First-principles data

Task: estimate the HSE06 result for indium-site thallium (Tl_In) in cubic InPt4Sr (F-43m) (1 in 4) (remark: doubtful: it includes the strain energy of another functional's geometry).
Answer: ΔE_sub 0.37 eV

Q: What does PBEsol give for a neutral rhodium vacancy (V_Rh) (12-fold site) in cubic Ce4Rh12Si (Im-3m) (34-atom cell, from the pure elements)?
A: The E_f is 1.56 eV.